compound & symmetry & method & remark & result \\
\hline
Au2Ga2Bi & I4/mmm, tetragonal & r²SCAN & - & 6s orbital population per Bi atom (occupied states) 1.9; band center ε_6s − EF of occupied Bi states -10.76 eV; 6p orbital population per Bi atom (occupied states) 3.1; band center ε_6p − EF of occupied Bi states -2.99 eV \\
CaPaCl6 & R-3, rhombohedral & r2SCAN+rVV10 & - & mean Bader charge on calcium atoms 1.62 e; mean Bader charge on protactinium atoms 2.52 e; mean Bader charge on chlorine atoms -0.69 e \\
TiPdPtCu & F-43m, cubic & r²SCAN & - & mean atoms-in-molecules (AIM) basin volume for Ti 9.1 Å3; mean atoms-in-molecules (AIM) basin volume for Pd 16.7 Å3; mean atoms-in-molecules (AIM) basin volume for Pt 20.2 Å3; mean atoms-in-molecules (AIM) basin volume for Cu 11.3 Å3 \\
TaNiIr & Cmcm, orthorhombic & r²SCAN & - & imaginary part of the interband dielectric function at 0.5 eV 79; imaginary part of the interband dielectric function at 0.75 eV 48; imaginary part of the interband dielectric function at 1 eV 37; imaginary part of the interband dielectric function at 1.25 eV 28; imaginary part of the interband dielectric function at 1.5 eV 25; imaginary part of the interband dielectric function at 2 eV 21 \\
C14H16CuN8O10 & P-1, triclinic & r2SCAN+rVV10 & - & net spin moment 0.0 μB per atom \\
ScPd9Zn2 & P4/mmm & r²SCAN & - & intensity reflection coefficient at 450 nm 65 %; intensity reflection coefficient at 550 nm 62 %; intensity reflection coefficient at 633 nm 52 %; intensity reflection coefficient at 650 nm 52 % \\
La3Mg2Al & P4/mmm, tetragonal & r²SCAN & - & abs(CQ) for Al 5.24 MHz; frequency of the uppermost Al NQR line 1.57 MHz \\
Zr4SnC2P & P-6m2, hexagonal & r²SCAN & - & real permittivity ε′ at 633 nm 0.02; dielectric loss factor ε″ at 633 nm wavelength 21 \\
La2SnTe5 & Pbam, orthorhombic & r2SCAN+rVV10 & - & 5d orbital population per La atom (occupied states) 1.9; 4f orbital population per La atom (occupied states) 0.2; band center ε_4f − EF of occupied La states -1.79 eV; 5s orbital population per Sn atom (occupied states) 1.6; band center ε_5s − EF of occupied Sn states -7.20 eV; 5p orbital population per Sn atom (occupied states) 2.2 \\
Hf2Zn & I4/mmm, tetragonal & r²SCAN & - & 5d orbital population per Hf atom (occupied states) 3.2; band center ε_5d − EF of occupied Hf states -1.83 eV; 3d orbital population per Zn atom (occupied states) 9.9; band center ε_3d − EF of occupied Zn states -7.42 eV \\
C16H13N3O5 & P21 & r2SCAN+rVV10 & - & mh* along a 1.6 m0 \\
Sc2Mn3 & Cmce & r²SCAN & - & bulk modulus B 57 GPa \\
Cu5Zn2Ge & I4/mmm, tetragonal & r²SCAN & - & free-carrier plasma energy without interband screening 8.02 eV; minimum principal-axis bare plasma energy ħω_p,min 7.92 eV; lowest plasmon frequency 15.32 eV; localised surface plasmon Q factor (−ε1/ε2) for 633 nm light 1.1; percentage of solar radiation absorbed by an opaque slab 24 %; daylight transmission at 10 nm thickness 32 % \\
V2Rh6Pt & C2/m, monoclinic & r²SCAN & - & 3d orbital population per V atom (occupied states) 3.7; band center ε_3d − EF of occupied V states -2.22 eV; 4d orbital population per Rh atom (occupied states) 8.2; band center ε_4d − EF of occupied Rh states -3.08 eV; 5d orbital population per Pt atom (occupied states) 8.8; band center ε_5d − EF of occupied Pt states -4.19 eV \\
BaMgSbF & P4/nmm & r2SCAN+rVV10 & - & me* (∥ ab) 0.32 m0; electron effective mass me* along the c direction 0.72 m0 \\
MgTa2Rh3 & P4/mmm, tetragonal & r²SCAN & - & optical absorption per unit volume of a small spherical particle in water between 400 and 700 nm 14 μm²/μm³; optical absorption per unit volume of a small spherical particle in water between 700 and 1350 nm 5.3 μm²/μm³ \\
ZnIn2Se2S2 & C2, monoclinic & r2SCAN+rVV10 & - & volume 25 Å3/atom \\
Bi2NiScO6 & Pc & r2SCAN+U & - & mean Bader charge on bismuth atoms 2.03 e; mean Bader charge on nickel atoms 1.35 e; mean Bader charge on scandium atoms 2.08 e; mean Bader charge on oxygen atoms -1.25 e \\
Ba4CuSb3O12 & Im-3m & r²SCAN & - & percentage of solar radiation absorbed by an opaque slab 86 %; daylight transmission at 10 nm thickness 88 %; average interband dielectric loss factor ε″ over the 800–2500 nm band 2.3 \\
YZnInTe3 & P2_1/m, monoclinic & r2SCAN+rVV10 & - & mean Bader charge on yttrium atoms 1.83 e; mean Bader charge on zinc atoms 0.54 e; mean Bader charge on indium atoms 0.59 e; mean Bader charge on tellurium atoms -0.99 e \\
TlPd2Se3 & P-3m1, trigonal & r²SCAN & - & electric field gradient (EFG) Vzz at thallium nuclei -15.6 ×10²¹ V/m²; Tl quadrupolar asymmetry parameter ηQ 0.00; electric field gradient (EFG) Vzz at selenium nuclei -7.55 ×10²¹ V/m²; Se quadrupolar asymmetry parameter ηQ 0.25 \\
ZrIrSi & Pnma, orthorhombic & r²SCAN & metallic, and in good metals electrons carry most of the heat & κe (Wiedemann–Franz, 300 K) 7.5 W/(m·K); bulk modulus divided by modulus of rigidity 1.80; compressional wave velocity 5.91 km s⁻¹; sound velocity vT (shear mode) 3.34 km s⁻¹; Debye sound velocity vD 3.71 km s⁻¹; characteristic Debye temperature Θ 438 K; minimum lattice contribution to the thermal conductivity 1.1 W/(m·K) \\
Zr4AlC2 & Cmcm, orthorhombic & r²SCAN & - & elastic tensor component C11 291 GPa; elastic tensor component C12 103 GPa; elastic tensor component C13 80.2 GPa; elastic tensor component C22 258 GPa; elastic tensor component C23 101 GPa; elastic tensor component C33 254 GPa \\
KAc2NpO6(O2) & P2/m & r²SCAN & - & volume 17 Å3/atom \\
CaYB12 & P4/mmm, tetragonal & r²SCAN & - & DOS(EF) 0.070 per eV per atom \\
Cs2UTe3O12 & R-3m, rhombohedral & r²SCAN & - & D(EF) with spin-orbit interaction 0.09 per eV per atom \\
CaY2 & I4/mmm, tetragonal & r²SCAN & - & ΔHf 0.1 eV per atom \\
LaCo6Si6 & P6/mmm, hexagonal & r²SCAN & - & real permittivity ε′ at 633 nm 4.1; dielectric loss factor ε″ at 633 nm wavelength 11 \\
Ba2CrO5 & I4mm, tetragonal & r²SCAN & - & mean Bader charge on barium atoms 1.62 e; mean Bader charge on chromium atoms 2.17 e; mean Bader charge on oxygen atoms -1.08 e \\
CoNi3 & Cmmm, orthorhombic & r²SCAN & metallic, and in good metals electrons carry most of the heat & bulk modulus divided by modulus of rigidity 2.18; compressional wave velocity 6.18 km s⁻¹; sound velocity vT (shear mode) 3.30 km s⁻¹; Debye sound velocity vD 3.68 km s⁻¹; characteristic Debye temperature Θ 500 K; minimum lattice contribution to the thermal conductivity 1.5 W/(m·K) \\
Sr2Cu5Au12 & R-3m & r²SCAN & - & DOS(EF) 0.27 per eV per atom \\
TiNbCrMn & F-43m & r²SCAN & - & ΔHf 0.0 eV per atom \\